Simulation summary

initially clean TiO2-terminated tetragonal SrTiO3(001) slab with 9.9 HF per square nanometre adsorbed, reaction HF(g) → HF(surface, split or whole), periodic surface cell, 1.21 nm² in area
functional: HSE06//r2SCAN+rVV10
remark: not checked against measurements; a rebuilt layer, which a real surface needn't reach
mean reaction energy (from zero up to this coverage): -1.49 eV
mean reaction energy (from 7.4 per nm² up to this coverage): -1.05 eV

H-terminated 4H-SiC(0001) (one H per top Si) with 12.2 H per nm² replaced by Br, reaction H(surface) + HBr(g) → Br(surface) + H2(g), periodic surface cell, 0.98 nm² in area
functional: rev-vdW-DF2//r2SCAN+rVV10
remark: r2SCAN+rVV10 missed its lab check on metals; a rebuilt layer, which a real surface needn't reach; on the hexagonally stacked one of this polytype's two terraces
mean reaction energy (from zero up to this coverage): 0.14 eV
mean reaction energy (from 9.2 per nm² up to this coverage): 1.47 eV

CoSi2(111) (Si/Co/Si trilayer termination) + 3.6 I/nm² (adsorbed on the bare surface), reaction 1/2 I2(g) → I(surface), periodic surface cell, 1.10 nm² in area
functional: r2SCAN+rVV10
remark: not checked against measurements
mean reaction energy (from zero up to this coverage): -1.66 eV
mean reaction energy (from 0.9 per nm² up to this coverage): -1.66 eV

Si3N4(10-10) (β phase, clean surface + 3.0 adsorbed HBr per nm²), reaction HBr(g) → HBr(surface, split or whole), periodic surface cell, 1.32 nm² in area
functional: RPBE//r2SCAN+rVV10
remark: not checked against measurements; a rebuilt layer, which a real surface needn't reach
mean reaction energy (from zero up to this coverage): -3.55 eV
mean reaction energy (from 2.3 per nm² up to this coverage): -3.05 eV

hydroxylated monoclinic ZrO2 (001) slab, 7.5 bridging OH per nm², 3.7 OH per nm² replaced by Br, reaction OH(surface) + HBr(g) → Br(surface) + H2O(g), periodic surface cell, 1.07 nm² in area
functional: RPBE//r2SCAN+rVV10
remark: not checked against measurements
mean reaction energy (from zero up to this coverage): 0.01 eV
mean reaction energy (from 1.9 per nm² up to this coverage): 0.10 eV

initially clean InP(110) after adsorption of 4.1 O atoms per nm², reaction 1/2 O2(g) → O(surface), periodic surface cell, 1.47 nm² in area
functional: RPBE//r2SCAN+rVV10
remark: r2SCAN+rVV10 missed its lab check on metals; a rebuilt layer, which a real surface needn't reach
mean reaction energy (from zero up to this coverage): -2.58 eV
mean reaction energy (from 2.0 per nm² up to this coverage): -2.69 eV

Si0.5Ge0.5(100)-(2×1) with one H per dimer atom, at an adsorbed HCl amount of 2.4 nm⁻², reaction HCl(g) → HCl(surface, split or whole), periodic surface cell, 1.23 nm² in area
functional: (RPA+rSE)@PBEsol//r2SCAN+rVV10
remark: r2SCAN+rVV10 missed its lab check on metals; a rebuilt layer, which a real surface needn't reach; one random arrangement of the alloy
mean reaction energy (from zero up to this coverage): -1.00 eV

initially bare Ir(100), after adsorbing 0.9 Cl per nm², reaction 1/2 Cl2(g) → Cl(surface), 1.18 nm² cell
functional: r2SCAN+rVV10
remark: this method missed its lab check
mean reaction energy (from zero up to this coverage): -2.35 eV